Simulation summary

Within r2SCAN+rVV10, the band of the bend of OH bonded to Si (mixed with the rock of CH3 bonded to Si; Si-O stretch of OH bonded to Si; 2 modes per cell) on TMS-functionalized SiO2(101) (α-cristobalite, 2.4 OTMS and 2.4 OH per nm²) (1.6 nm² cell) (remark: not checked against measurements; one of several forms of this termination; less sure, as it couples to atoms that were held) is found to have an IR intensity per cell with the field normal to the surface of 29 km/mol.
The band of the bend of NH bonded to two Si (the higher in wavenumber of 2 such; one mode per cell) at the reacting site after the step N-H* + SiMe3(NMe2) → N-SiMe3* + HNMe2 on NH2/H-terminated Si(100)-(2×1) (one of each per dimer, all NH2 on the same side of the dimer row) (1.2 nm² cell) was studied in rev-vdW-DF2 (remark: not checked against measurements; the product may have lower forms), where its IR intensity per cell with the field normal to the surface equals 35 km/mol.
Within rev-vdW-DF2, the band of the symmetric N-H stretch of weakly hydrogen-bonded NH2 bonded to Si (2 modes per cell) at the reacting site before the step N-H* + SiMe2(NMe2)2 → N-SiMe2(NMe2)* + HNMe2 on β-Si3N4(0001) with 6.0 NH2/nm² and 6.0 NH/nm² (1.5 nm² cell) (remark: not checked against measurements) is found to have an IR intensity per cell with the field normal to the surface of 0.0 km/mol.